Computed values

* Ba4Ca3ScSb4 in I-42m: PET-OMat-S (machine-learned potential) volume 36.8 Å³/atom
* InAl3N3As in P3m1: HSE06 volume 14.2 Å³/atom
* InHgF3 in Pm-3m: HSE06 volume 19.0 Å³/atom
* V5Ni in P-1: HSE12 calculated band gap 0.00 eV
* Th4N4ClF3 in Cm: PBEsol volume 18.0 Å³/atom
* HfZr2Pd in P4/mmm: PBEsol second-order elastic constant C33 140.5 GPa, second-order elastic constant C44 76.29 GPa, Hill-averaged Poisson ratio 0.325, v_L (polycrystal) 4.447 km s⁻¹, transverse acoustic velocity v_T in polycrystalline form 2.264 km s⁻¹, elastic Debye temperature θ_D 279.2 K
* ScCu3Ga2O6 in P-3m1, on the lattice of ScCu3In2O6: HISS calculated smallest valence-to-conduction band gap at the same k-point 3.521 eV
* La4Cu2LiZnSi4 in Imm2: HSE06 density of electronic states g(E) within roughly 0.4 eV on either side of the Fermi level 0.416 states/eV per atom
* TaWZr2C4 in Pmm2: r²SCAN formation energy per atom -0.19 eV atom⁻¹
* Li2ScGaS4 in I-4: AM05 calculated smallest valence-to-conduction band gap at the same k-point 2.799 eV
* NaLiZrSe3 in C2/m, -1.6% equibiaxial strain in (001): PBEsol frequency of the lowest Γ-point optical mode (negative values denote imaginary frequencies) 57.25 cm-1
* Sc3In3Ga2N8 in P2/m, -1.2% equibiaxial strain in (010): PET-OMat-S+D3(BJ) (machine-learned potential) elastic strain energy 3.978 meV/atom, avg. in-plane stress (+ = tension) -4.653 GPa
* Ag2Sb2O7 in C2/m: r2SCAN+rVV10 formation energy per atom -0.85 eV atom⁻¹
* In2AlP2As in I-4m2: PBEsol calculated smallest valence-to-conduction band gap at the same k-point 0.854 eV
* Zn5S2SeTe2 in R3m: HSE06 frequency of the lowest Γ-point optical mode (negative values denote imaginary frequencies) 35.00 cm-1
* Ag2ZnSiS2Se2 in Fmm2, constrained to the Ag2CdSiS2Se2 lattice: PBEsol frequency of the lowest Γ-point optical mode (negative values denote imaginary frequencies) 44.74 cm-1
* Y2Fe4SnSi3 in Amm2: PBEsol (remark: doubtful: it relaxed to a cell whose proportions differ from the given one's by over 8%) bulk modulus 142 GPa
* TiMoGe4 in Cmmm: PBEsol density of electronic states g(E) within roughly 0.2 eV on either side of the Fermi level 0.420 states/eV per atom, direction-averaged ω_p 4.586 eV, ⟨ρλ⟩ (orientational average) 13.96 10⁻¹⁶ Ω m²
* Sr2Sc2O5 in C2/m: LMBJ calculated band gap 5.24 eV
* ScAgS2 in P-42_1m: DD-r2SCANH calculated band gap 1.56 eV
* Cs2RbRhF6 in R-3: HSE06 calculated band gap 4.71 eV
* Fr2MoAgI6 in Fm-3m: PBEsol+U maximum atom-resolved spin moment 2.378 μB
* SnTiO3 in P2_1/m: r2SCAN+rVV10 (remark: doubtful) electron effective mass m* 3.08 m_e
* Ba4BiTe2Br in I4/mmm: r2SCAN+D4 calculated band gap 0.80 eV